formula  space group  system  method  remark  magnetic moment [μ_B/atom]  measured
tetragonal CuPt2Co  #123  (110)-oriented surface, 7.6 Å thin film  HSE06  doubtful: the cells may be in different spin or electronic states, so their differences needn't come from the stated change  0.8  -
Ga2Cu3Pd4  -  (10-10) thin film, approximately 7 Å thick, indexed in the ordered unit cell, with Mn on the outermost Cu sites  HISS  -  0.5  -
Cr2Co2NiPt3  Fmmm  -  PBEsol  doubtful  0.3  -
monoclinic ZnAl2GaCo3  #12  -  vdW-DF2  -  0.1  -
monoclinic Ti2FeSi2  #12  (010)-oriented surface, 7.5 Å thin film  HSE06  -  0.5  -
tetragonal NiCoFe2Pd  #99  -  PBEsol  -  1.6  -
orthorhombic AgCeSi2  #63  (001)-oriented surface, 8.3 Å thin film  PBEsol  -  0.2  -
tetragonal MnTl2Cl2Br4  #139  (101)-oriented surface, 11.4 Å thin film  HSE06  -  0.3  -
cubic HoOH  #216  (110)-oriented surface, 5.5 Å thin film  r²SCAN  -  1.3  -
orthorhombic iron monoboride  #63  -  MS-B86bl  -  0.7  FeB (Pnma): saturation moment per atom 0.56 μB (extrapolated to 0 K)
Rb2OsF6  Fm-3m  (110) surface, 12.2 Å film  PBEsol  -  0.2  -
tetragonal Mn2La2O3Se2  #139  (100)-oriented surface, 4.0 Å thin film  WC  not the ground state  1.1  -
IrFe3  -  (100) thin film, thickness ≈ 8 Å, indexed as {0001} in the underlying hexagonal cell  r²SCAN  -  2.3  -
TiRuFeAl  F-43m  -  LDA  -  0.2  -
Co2Rh3PtNi2  Cm  -  HSE06  -  1.2  -
cubic CoRuMnV  #216  (110)-oriented surface, 8.2 Å thin film  TM  doubtful  1.0  -
monoclinic Al2FeLiO6  #12  -  r²SCAN+rVV10  not the ground state  0.3  -
tetragonal AgDyTe2  #113  (001)-oriented surface, 4.7 Å thin film  LDA+U  -  1.2  -
Pt3Ni5  P4/mmm  -  HSE06  -  0.7  -
MnAu5Cu6  Immm  (001) surface, 11.8 Å film  HSE06  -  0.4  -
monoclinic MnCa5P4  #8  -  HSE06  not the ground state  0.5  -
rhombohedral CuAgCo2  #166  (11-20)-oriented surface, 6.5 Å thin film  HSE06  -  1.0  -
WVO4  P-421m  (001) surface, 11.1 Å film  r²SCAN  -  0.3  -
trigonal manganese disulphide  #164  freestanding sheet, number of layers: 1  r²SCAN+rVV10  -  1.0  -